Crystal, Space group, System, Functional, Density of states N(E) averaged over approximately E_F ± 0.4 eV [states/eV per atom]
triclinic Pd5S2, P-1, "point defect Vac_S[0], supercell of 28 atoms", r2SCAN, 0.580